Calculated properties

We ran B3LYP-D4/C-PCM with 12 explicit outer waters on aqueous [Co(C4H4O6)(H2O)4]⁺ (octahedral, singlet, ligand bound by 1 alcohol O and 1 carboxyl O, protonated at alcohol O and carboxyl O; ligand, in any protonation state: L-tartrate) and found that its mean bond length from Co to the ligand's alcohol O is 1.861 Å, its mean bond length from Co to the ligand's carboxyl O is 1.869 Å, its mean bond length from Co to water is 1.948 Å, its number of hydrogen bonds donated to the outer waters is 8 and its number of hydrogen bonds accepted from the outer waters is 5.